ZnO, vacancy-silver pair (V_O–Ag_Zn), charge 0, spin 1/2, about Cs symmetry, nucleus: Ag with 3 O at 2.33 to 2.34 Å, part of the defect and with the most spin; DD-PBE0 on HSE06 geometries (remark: transition-metal guests' couplings missed their lab check; this charge is never the stable one); anisotropic ¹⁰⁷Ag hyperfine constant b (A∥ = a + 2b) -12.0 MHz
β-Si3N4, silver interstitial defect, charge -2, spin 1/2, about Cs symmetry, nucleus: Ag with 6 N at 2.55 to 2.89 Å and 5 Si at 2.63 to 2.92 Å, part of the defect, 2.7 Å from the atom with the most spin; HSE06 hybrid DFT (remark: transition-metal guests' couplings missed their lab check; this charge is never the stable one); anisotropic ¹⁰⁷Ag hyperfine constant b (A∥ = a + 2b) 2.84 MHz